Ag2BrI (space group P42cm) | rVV10 | formation energy per atom -0.41 eV per atom
Lu4Si3GeS4 (space group I-42m) | r²SCAN | density of states within about 0.4 eV of the Fermi energy 0.241 states/eV per atom | highest zone-center phonon frequency of the computed cell 331.5 1/cm | ΔH_mix relative to LuGeS (P4/nmm) and LuSiS (P4/nmm) 2.739 meV/atom
La3Tl3Se2STe3 (space group Cm) | optB88-vdW (remark: doubtful) | effective mass of electrons 1.29 m_0
La4SnSeS2 (space group I-4m2) | r²SCAN | density 5.850 g/cm3 | nearest-neighbor distance averaged over all atoms 3.003 Å | lattice constant a 6.155 Å | unit-cell edge length c 12.25 Å | average distance d_avg from Se to the 6 nearest atoms 3.095 Å | average distance d_avg from S to the 6 nearest atoms 3.045 Å
Mg2TiAl (space group F222) | rev-vdW-DF2 (remark: doubtful: it relaxed to a cell whose proportions differ from the given one's by over 8%) | calculated band-gap energy 0.00 eV
MgFeGa (space group I4mm) | HISS (remark: not the ground state; doubtful: it relaxed to a cell whose proportions differ from the given one's by over 8%) | magnetic moment 0.92 μ_B/atom
BaCa2S3 (space group P-3m1) | GLLB-SC | effective mass of electrons 0.47 m_0
Fe4ZrSi3 (space group P4/mmm) | HSE06 | incompressibility 254 GPa